dielectric-dependent PBE0 run on amorphous Ho0.6Ge0.4O1.7/4H-SiC stack (remark: a learned potential made the glass; 4f levels left out) finished: computed insulator gap = 5.654 eV
dielectric-dependent PBE0 run on amorphous Nb0.6Si0.4O2.3/GaN stack (remark: a learned potential made the glass) finished: computed insulator gap = 6.138 eV
dielectric-dependent PBE0 run on amorphous SiO2/GaSb stack (remark: a learned potential made the glass; this method failed its lab check) finished: computed insulator gap = 9.830 eV
dielectric-dependent PBE0 run on amorphous Ga0.9Al0.1O1.09N0.27 on GaN (remark: a learned potential made the glass) finished: computed insulator gap = 4.055 eV
dielectric-dependent PBE0 run on amorphous La0.9Mg0.1O1.45/4H-SiC stack (remark: a learned potential made the glass) finished: computed insulator gap = 5.160 eV
dielectric-dependent PBE0 run on amorphous Nb0.9Ti0.1O2.45/GaAs stack (remark: a learned potential made the glass; this method failed its lab check) finished: computed insulator gap = 5.402 eV
dielectric-dependent PBE0 run on amorphous Ti0.6Sc0.4O1.31N0.33/Si stack (remark: a learned potential made the glass; this method failed its lab check) finished: computed insulator gap = 3.796 eV
dielectric-dependent PBE0 run on amorphous Sr0.7Ti0.3O1.3/Si stack (remark: a learned potential made the glass; this method failed its lab check) finished: computed insulator gap = 5.453 eV
dielectric-dependent PBE0 run on amorphous Ta0.7Al0.3O1.89N0.21/4H-SiC stack (remark: a learned potential made the glass) finished: computed insulator gap = 5.265 eV
dielectric-dependent PBE0 run on amorphous B0.5Sc0.5O0.91N0.39 on GaN (remark: a learned potential made the glass) finished: computed insulator gap = 5.498 eV
dielectric-dependent PBE0 run on amorphous B2Si2O7/SiGe stack (remark: a learned potential made the glass; this method failed its lab check) finished: computed insulator gap = 10.426 eV
dielectric-dependent PBE0 run on amorphous BeO/InAs stack (remark: a learned potential made the glass; this method failed its lab check) finished: computed insulator gap = 8.335 eV
dielectric-dependent PBE0 run on amorphous Nd0.8Ti0.2O1.6 on Si (remark: a learned potential made the glass; this method failed its lab check; 4f levels left out) finished: computed insulator gap = 5.161 eV
dielectric-dependent PBE0 run on amorphous Lu0.7Hf0.3O1.2N0.3/GaN stack (remark: a learned potential made the glass) finished: computed insulator gap = 4.432 eV
dielectric-dependent PBE0 run on amorphous Ti0.6Nb0.4O2.2 on GaN (remark: a learned potential made the glass) finished: computed insulator gap = 5.002 eV
dielectric-dependent PBE0 run on amorphous B0.5Si0.5O1.07N0.46 on GaN (remark: a learned potential made the glass) finished: computed insulator gap = 7.592 eV
dielectric-dependent PBE0 run on amorphous La0.7Ti0.3O1.41N0.16/GaN stack (remark: a learned potential made the glass) finished: computed insulator gap = 4.830 eV
dielectric-dependent PBE0 run on amorphous Mg0.9Lu0.1O1.05/GaN stack (remark: a learned potential made the glass) finished: computed insulator gap = 5.681 eV
dielectric-dependent PBE0 run on amorphous Y0.6P0.4O1.9/GaN stack (remark: a learned potential made the glass) finished: computed insulator gap = 7.456 eV
dielectric-dependent PBE0 run on amorphous Mg0.8Si0.2O0.87N0.22/4H-SiC stack (remark: a learned potential made the glass) finished: computed insulator gap = 4.837 eV
dielectric-dependent PBE0 run on amorphous Zr0.7Lu0.3O1.85/GaN stack (remark: a learned potential made the glass) finished: computed insulator gap = 5.647 eV
dielectric-dependent PBE0 run on amorphous Al0.8Sc0.2O0.91N0.39/GaN stack (remark: a learned potential made the glass) finished: computed insulator gap = 5.233 eV
dielectric-dependent PBE0 run on amorphous Si0.6Ti0.4O1.22N0.52/GaN stack (remark: a learned potential made the glass) finished: computed insulator gap = 4.660 eV
dielectric-dependent PBE0 run on amorphous Hf0.7Ca0.3O1.7 on GaN (remark: a learned potential made the glass) finished: computed insulator gap = 6.315 eV
dielectric-dependent PBE0 run on amorphous LaNbO4/Si stack (remark: a learned potential made the glass; this method failed its lab check) finished: computed insulator gap = 5.364 eV
dielectric-dependent PBE0 run on amorphous Hf0.6Zr0.4O2/SiGe stack (remark: a learned potential made the glass; this method failed its lab check) finished: computed insulator gap = 5.797 eV
dielectric-dependent PBE0 run on amorphous Hf0.9Sr0.1O1.16N0.5/GaN stack (remark: a learned potential made the glass) finished: computed insulator gap = 4.226 eV
dielectric-dependent PBE0 run on amorphous B2O3/SiGe stack (remark: a learned potential made the glass; this method failed its lab check) finished: computed insulator gap = 10.384 eV
dielectric-dependent PBE0 run on amorphous Sc0.6Si0.4O1.03N0.44 on GaN (remark: a learned potential made the glass) finished: computed insulator gap = 5.289 eV
dielectric-dependent PBE0 run on amorphous Al2Hf2O7/monolayer MoS2 stack (remark: a learned potential made the glass; this method failed its lab check) finished: computed insulator gap = 6.642 eV
dielectric-dependent PBE0 run on amorphous Si0.5Y0.5O1.07N0.46/GaN stack (remark: a learned potential made the glass) finished: computed insulator gap = 5.302 eV
dielectric-dependent PBE0 run on amorphous Ta0.8Y0.2O2.3 on Si (remark: a learned potential made the glass; this method failed its lab check) finished: computed insulator gap = 5.570 eV